layered h-GaN (constrained flat) doped with 4.17 cat.% Zn and with O on 4.17% of the anion sites, fully relaxed, single Ga46Zn2N46O2 SQS / r2SCAN+rVV10 / effective coordination number of O 3.1 / mean bond length of O 1.939 Å
antipolar Pbca-Hf0.5Zr0.5O2 with 6.25% of the host cations replaced by germanium, polar-phase (001) in-plane lattice, ε∥ = -1%, this phase in its lowest-energy epitaxial orientation, single quasirandom Hf15Zr15Ge2O64 supercell / r2SCAN+rVV10 / effective coordination number of O 3.4 / mean bond length of O 2.119 Å
monoclinic P21/c Hf0.5Zr0.5O2 with 6.25% cation-site Pb doping and 3.12% of O sites vacant for charge compensation, fully relaxed, single Hf15Zr15Pb2O62 SQS / r2SCAN+rVV10 / effective coordination number of O 3.3 / mean bond length of O 2.133 Å
Sn-doped monoclinic Hf0.5Zr0.5O2 (P21/c) with 6.25% of cation sites substituted, polar-phase (001) in-plane lattice, ε∥ = -2%, this phase in its lowest-energy epitaxial orientation, single quasirandom Hf15Zr15Sn2O64 supercell / r2SCAN+rVV10 / effective coordination number of O 3.4 / mean bond length of O 2.114 Å
t-Hf0.5Zr0.5O2:Ba (P42/nmc) with 3.12% Ba on the cation sublattice and 1.56% charge-compensating V_O on the O sublattice, polar-phase (001) in-plane lattice, ε∥ = -3%, this phase in its lowest-energy epitaxial orientation, single quasirandom Zr16Hf15BaO63 supercell / r2SCAN+rVV10 (remark: the tetragonal cell is distorted, and is tetragonal only on average) / effective coordination number of O 3.3 / mean bond length of O 2.122 Å
polar orthorhombic (Pca21) Hf0.5Zr0.5O2 with Ce on 6.25% of the cation sites, clamped to the polar phase's (111) plane at +3% biaxial strain, in its own lowest orientation, one quasi-random Hf15Zr15Ce2O64 cell / r2SCAN+rVV10 / effective coordination number of O 3.3 / mean bond length of O 2.156 Å
HfO2 in the centrosymmetric orthorhombic Pbcn structure with aluminum and silicon substituting for 6.25% and 3.12% of the cations, respectively, and charge-balancing vacancies at 1.56% of the oxygen positions, fully relaxed, single Hf29Al2SiO63 SQS / r2SCAN+rVV10 / effective coordination number of O 2.8 / mean bond length of O 2.048 Å
monoclinic P21/c Hf0.5Zr0.5O2 with 6.25% cation-site Y doping and 1.56% of O sites vacant for charge compensation, polar-phase (111) in-plane lattice, ε∥ = 0%, this phase in its lowest-energy epitaxial orientation, single quasirandom Hf15Zr15Y2O63 supercell / r2SCAN+rVV10 (remark: the monoclinic phase is strongly distorted) / effective coordination number of O 3.2 / mean bond length of O 2.134 Å
non-polar Pbcn phase of HfO2 with 12.5% of the cations replaced by La and 12.5% by Ta, fully relaxed, single Hf24La4Ta4O64 SQS / r2SCAN+rVV10 / effective coordination number of O 2.8 / mean bond length of O 2.091 Å
polar orthorhombic (Pca21) Hf0.5Zr0.5O2 with Ti on 6.25% of the cation sites, (111) film at -1% biaxial strain, one quasi-random Hf15Zr15Ti2O64 cell / r2SCAN+rVV10 / effective coordination number of O 3.4 / mean bond length of O 2.120 Å
layered hexagonal (held flat) AlN with Ca on 4.17% of the cation sites and O on 4.17% of the anion sites, stress-free, one quasi-random Al46Ca2N46O2 cell / r2SCAN+rVV10 / effective coordination number of O 3.0 / mean bond length of O 1.892 Å
tetragonal P42/nmc Hf0.5Zr0.5O2 co-doped with Y on 6.25% of cation sites and F on 3.12% of anion sites, fully relaxed, single Hf15Zr15Y2O62F2 SQS / r2SCAN+rVV10 / effective coordination number of O 3.3 / mean bond length of O 2.151 Å / effective coordination number of F 2.6 / mean bond length of F 2.187 Å
ZrO2 in the tetragonal P42/nmc phase with 6.25% yttrium and 6.25% niobium substitution on the cation sublattice, polar-phase (001) in-plane lattice, ε∥ = -2%, this phase in its lowest-energy epitaxial orientation, single quasirandom Zr28Y2Nb2O64 supercell / r2SCAN+rVV10 / effective coordination number of O 3.2 / mean bond length of O 2.140 Å
monoclinic P21/c Hf0.5Zr0.5O2 with 6.25% cation-site Ho doping and 1.56% of O sites vacant for charge compensation, fully relaxed, single Hf15Zr15Ho2O63 SQS / r2SCAN+rVV10 / effective coordination number of O 3.4 / mean bond length of O 2.137 Å
lutetium and tantalum co-doped ZrO2, antipolar orthorhombic phase (Pbca), at 6.25% and 6.25% of cation sites, respectively, fully relaxed, single Zr28Lu2Ta2O64 SQS / r2SCAN+rVV10 / effective coordination number of O 3.4 / mean bond length of O 2.142 Å
polar Pca2₁ phase of HfO2 with 6.25 cat.% Al and 6.25 cat.% Ta, fully relaxed, single Hf28Al2Ta2O64 SQS / r2SCAN+rVV10 / effective coordination number of O 3.3 / mean bond length of O 2.106 Å